- orthorhombic zirconium aluminum silicide Zr$_{2}$AlSi$_{2}$(100) slab [Immm], 3.9 Å thick layer: HSE06 hybrid DFT mean density of states in a window of roughly ±0.2 eV centred on E$_{F}$ 0.625 states/eV per atom
- orthorhombic Al4 N1 P3 [Amm2], neutral $\mathrm{V_{N}}$, supercell size: 32 atoms: r2SCAN meta-GGA mean outward NN displacement Δr around the defect 0.408 angstrom, displacement d$_{max}$ of the most displaced host atom 1.172 angstrom